Computed values

| Crystal | Symmetry | Case | Method | Remark | γ_surf [J/m2] |
|---|---|---|---|---|---|
| CaAg2GaS4(100) slab | I-42m | 16.9 Å film | HISS | doubtful: it includes the strain energy of another functional's geometry | 0.4 |
| Sc4RuZnGa2 | R-3m | (10-10) surface, 6.7 Å film | PBEsol | - | 1.7 |
| MoPt2(100) slab | Immm | 8.2 Å film | HSEsol+SOC | doubtful: it includes the strain energy of another functional's geometry | 2.9 |
| MoReS2Te2(110) slab | Imm2 | 10.0 Å film | r2SCAN | - | 0.5 |
| MoNiAu2(110) slab | P4mm | 5.8 Å film | PET-OMat-S (machine-learned potential) | - | 1.6 |
| KAuC2(110) slab | P4/mmm | 14.9 Å film | HSE06 | - | 0.1 |
| Mg2IrZn2(100) slab | C2/c | 9.1 Å film | r2SCAN | - | 1.0 |
| Pd2P(110) slab | Fm-3m | 10.0 Å film | vdW-DF3-opt2 | doubtful: it includes the strain energy of another functional's geometry | 1.1 |